Calculated properties

| Compound | Symmetry | Case | Theory | Remark | Result | measured |
|---|---|---|---|---|---|---|
| Ca3PbS4 | No. 123 | at a pressure of 8 GPa | r2SCAN meta-GGA | - | ΔV/V0 -10.09 % | - |
| Nb2Ru2CN | No. 6 | - | HISS | - | volume 12 Å³ per atom | - |
| 2H-CuAlO2 | - | biaxial ε∥ = +2%, (11-20) plane | PET-OMat-S (machine-learned potential) | - | lattice thermal conductivity (κxx + κyy + κzz)/3 at 300 K 33.86 W/mK; lattice thermal conductivity perpendicular to the c axis at 300 K 32.08 W/mK; κL along the c axis at 300 K 37.43 W/mK; Tr(κL)/3 at 300 K with zero isotopic mass variance 34.27 W/mK | unstrained CuAlO2 (delafossite, R-3m): thermal conductivity = 3.5 W/(m K) (298 K, bulk material), thermal conductivity = 3.5 W/(m K) (298 K) |
| Cs2Sn2BrCl5 | Cm | - | r2SCAN meta-GGA | - | crystallographic density Dx 3.648 g/cm^3; avg. NN distance rNN 2.884 angstrom; lattice constant a 14.07 angstrom; cell parameter along the b axis 4.334 angstrom; cell length c 11.35 angstrom; interaxial angle β in the conventional cell 90.25 ° | - |
| TiAuGa2 | No. 123 | - | r2SCAN+SOC | - | density of states within about 0.4 eV of the Fermi energy 0.449 states/eV per atom | - |
| Ba2SiS4 | No. 11 | - | HSE06 hybrid DFT | - | calculated E_gap 4.1 eV | - |
| CoAsTe | No. 31 | - | DFT-LDA | doubtful: it includes the strain energy of another functional's geometry | ΔEf -0.3 eV per atom | - |
| SnGe3S8 | C2/m | - | r2SCAN+D3(BJ) | - | crystallographic density Dx 3.993 g/cm^3; avg. NN distance rNN 2.427 angstrom; lattice constant a 24.34 angstrom; cell parameter along the b axis 3.471 angstrom; cell length c 6.023 angstrom; interaxial angle β in the conventional cell 104.2 ° | - |